Simulation summary

HSE06 + one-dimensional multiphonon theory gives interstitial Al in wurtzite AlN [P63mc] (net spin 1 μB at charge 0 and 0 μB at charge -1, in a metastable form at charge 0) (remark: such values missed their lab check badly, and real capture can be far faster) a direct multiphonon capture cross-section at 300 K (electron capture at charge 0) of 2.2e-16 cm², a direct multiphonon capture cross-section at 150 K (electron capture at charge 0) of 3.4e-16 cm², a direct multiphonon capture cross-section at 450 K (electron capture at charge 0) of 1.6e-16 cm², a direct multiphonon capture coefficient at 300 K (electron capture at charge 0) of 4.7e-09 cm³/s and an activation energy of the capture cross-section near 300 K (electron capture at charge 0) of -0.02 eV.
rev-vdW-DF2 predicts that atomic H adsorbed on Si-terminated TaSi2(10-12) precovered with 11.8 Si per nm² (1.53 nm² cell) has a shortest bond from adsorbate H to surface Si of 1.50 Å.
r2SCAN+rVV10 predicts that a free-standing (001) slab of polar orthorhombic (Pca21) ZrO<sub>2</sub> with 6 cation layers (polar axis c, 1×2 cell, with 2 × (OH⁻ added on the positive face and H⁺ added on the negative face), doped with 2 Gd for Zr and 1 O vacancy per 53 Å² cell, dopants in the outermost cation layer at the polarization's positive face) (remark: not checked against measurements; includes a lasting rearrangement of the host) has a solution energy (taking up bixbyite Gd2O3 and giving off monoclinic ZrO2) of -0.325 eV per Gd.
ωB97M-V/SMD//B3LYP-D4 with no outer waters gives the aqueous species WO<sub>2</sub>(C<sub>4</sub>H<sub>4</sub>O<sub>5</sub>)(OH)⁻ (distorted octahedral, singlet, ligand bound by 1 alcohol O and 2 carboxyl O, protonated at carboxyl O; ligand, in any protonation state: L-malate) a HOMO energy of -9.929 eV, a LUMO energy (may be a diffuse state) of 0.874 eV, a continuum solvation energy of -302.2 kJ/mol and a dipole moment (about the center of mass) of 9.26 D.
r2SCAN + one-dimensional multiphonon theory with HSE06 coupling predicts that As on Ga's site in β-Ga2O3 [C2/m] (on the Ga site with 6 O neighbours at a mean 2.00 Å, net spin 1 μB at charge +1 and 0 μB at charge 0, in a metastable form at charge +1) (remark: one charge is never the lowest (negative U); from an extrapolated curve; near or past the s-wave limit, so it only shows fast capture; such values missed their lab check badly, and real capture can be far faster) has a direct multiphonon capture cross-section at 300 K (electron capture at charge +1) of 9.6e-13 cm².
rev-vdW-DF2 gives an adsorbed 5-atom Au cluster on hydroxylated monoclinic-phase HfO<sub>2</sub>(-111) carrying 2.3 terminal and 2.3 bridging OH per nm² (unreacted with the surface) (remark: the same calculation in r2SCAN+rVV10 missed its lab check) an energy of the heaped or upright form less the flat-lying form of 0.06 eV.
r2SCAN+rVV10 gives the reaction O-H* + BCl3 + NH3 → O-BCl2* + NH3·HCl (first ligand exchange) on α-cristobalite SiO<sub>2</sub>(101) surface with 4.9 single silanol groups/nm² (1.63 nm² cell) (remark: this method missed its lab check on barriers; a higher saddle may lie on the way; the saddle covers only a later part of the step; the saddle covers only part of the step) a reverse barrier (from the adsorbed products) of 0.01 eV.
r2SCAN with a full core hole predicts that an O atom (neighbours Zn at 1.97 Å (which has 4 O), In at 2.10 Å (6 O), In at 2.14 Å (5 O), In at 2.40 Å (6 O)) in amorphous In-Zn oxide (In:Zn = 1:2) (defect-free, quenched sample 1, 1 eV broadening, energy scale calibrated to ZnO's measured peak) (remark: such values missed their lab check; a learned potential made the glass) has an onset of the O K-edge absorption (where the cross-section reaches 0.25 Mb) of 531.75 eV, a centroid of the O K-edge absorption (over 528 to 548 eV) of 538.46 eV, a peak energy of the O K-edge absorption (1st of 3 peaks) of 533.4 eV, a peak energy of the O K-edge absorption (2nd of 3 peaks) of 537.2 eV and a peak energy of the O K-edge absorption (3rd of 3 peaks) of 544.1 eV.